Computed values

GGA-PBEsol run on α-Si3N4 [P31c], -1% biaxial strain in the (11-20) plane finished: average electron effective mass = 0.68 m0; vs measured: Si3N4 (amorphous): electron mass = 0.5 m_e (film, approximate value)
DFT-LDA run on MoCo3 [No. 221] finished: density of states within about 0.2 eV of the Fermi energy = 0.969 states/eV per atom, Fermi velocity averaged over the Fermi surface = 2.300 10⁵ m/s, largest single-site spin moment (m_max) = 0.000 μ_B